Computed values

Q: What does r2SCAN give for Ni4MnV [C2/m]?
A: The ωp is 3.91 eV, the Fermi velocity vF (rms) is 2.81 ×10⁵ m/s, the λ × ρ0 is 10.5 ×10⁻¹⁶ Ω m², the lowest plasma frequency ωp is 3.41 eV, the maximum plasma frequency is 4.33 eV and the resistivity scaling figure of merit ρλ for the best axis is 8.83 ×10⁻¹⁶ Ω m².

Q: What does r2SCAN give for Mn2Pd2PtCu2 [C2/m]?
A: The abs(m_spin) on Mn (SOC) is 4.04 μ_B.

Task: estimate the r2SCAN+rVV10 result for NH4SbO2 [P21/c].
Answer: Sb 5p electron count per atom (filled states) 1.7, band center ε_5p − E_VBM of occupied Sb states -2.98 eV, O 2p electron count per atom (filled states) 5.0 and band center ε_2p − E_VBM of occupied O states -2.36 eV

Task: estimate the r2SCAN result for MnCe2N3 [Immm].
Answer: ρλ figure of merit along the worst transport axis 119 ×10⁻¹⁶ Ω m²

Task: estimate the r2SCAN+rVV10 result for YAuTe2 [Cc].
Answer: closest Au–Te contact distance 2.68 angstrom and closest Y–Au contact distance 3.03 angstrom

Task: estimate the r2SCAN+U result for CuNi2AsO6 [R3].
Answer: net magnetization 0.0 μB per atom

Task: estimate the r2SCAN result for Ir5Rh3Fe2 [C2/m].
Answer: mean Fe Bader volume 9.8 Å³, mean Rh Bader volume 13.6 Å³ and mean Ir Bader volume 15.4 Å³

Q: What does r2SCAN give for pyrite-type PbO2?
A: The DOS at EF is 0.043 per eV per atom.